Computed values

crystal & symmetry & case & method & remark & surface energy σ [J/m^2] \\
\hline
AgCuO$_2$ & P2$_1$/c & (0 0 1) surface plane, 12.0 Å thick & PBEsol+D3 & doubtful: it includes the strain energy of another functional's geometry & 1.4 \\
Cu$_2$O$_3$ & Fdd2 & (1 1 0) surface plane, 7.5 Å thick & DFT (r2SCAN) & - & 1.2 \\
Sc$_2$RuIr & Fm-3m & (1 1 0) surface plane, 6.7 Å thick & DFT-PBEsol & - & 2.3 \\
MnNi$_5$ & Cmmm & (0 1 0) surface plane, 15.7 Å thick & DFT-PBEsol & - & 2.7 \\
Rb$_2$CoF$_4$ & I4/mmm & (0 0 1) surface plane, 6.8 Å thick & DFT (r2SCAN) & - & 0.2 \\
BaNi$_2$Ge & P6$_3$/mmc & (10-10) surface plane, 3.6 Å thick & DFT (LDA) & doubtful: it includes the strain energy of another functional's geometry & 1.8 \\
VRuAg$_2$ & P4/nmm & (1 0 1) surface plane, 8.6 Å thick & DFT-PBEsol & - & 2.0 \\
LaCoAl & P21/c & (010) surface, 8.8 Å film & SCAN+rVV10 & doubtful: it includes the strain energy of another functional's geometry & 1.2 \\
Mg3Y3PdCu2 & P-62m & (10-10) surface, 6.4 Å film & vdW-DF2 & doubtful: it includes the strain energy of another functional's geometry & 1.2 \\
Pu2TaRh9 & P-3m1 & (0001) surface, 20.4 Å film & DFT-PBEsol & - & 2.0 \\
Sr2BeP2 & Cmc21 & (100) surface, 3.9 Å film & DFT (r2SCAN) & - & 0.7 \\
Co$_2$NiGa$_3$ & P-3m1 & (10-10) surface plane, 3.5 Å thick & DFT (r2SCAN) & doubtful & 1.7 \\